Computed values

1. amorphous SiO₂ slab bearing 4.1 OH per square nanometer of surface, band of the Hf-O stretch of OH bonded to Hf (mixed with the motion of the slab's own bonds; the higher in wavenumber of 2 such; one mode per cell) at the reacting site before the step O-H* + O-Hf(OH)3* → (O)2Hf(OH)2* + H2O (earlier: HfCl4 binds at O-H and loses Cl as HCl, then H2O replaces the grafted group's Cl with OH, releasing HCl (three times)), in-plane cell area of 1.5 nm²: rev-vdW-DF2 (remark: not checked against measurements; one small patch, and a learned potential made the glass; less sure, as it couples to atoms that were held) IR band intensity per simulation cell (electric field along the surface normal) 210 km/mol
2. GaN (wurtzite), In content 16.7% of cation sites, (0001) film under +3% biaxial strain, one quasirandom Ga₄₀In₈N₄₈ supercell, lowest of the unconstrained polarization-reversal paths found, 48 f.u. reversed: HSE06 on r2SCAN+rVV10 geometries theoretical VBM–CBM gap (at the transition state) 2.26 eV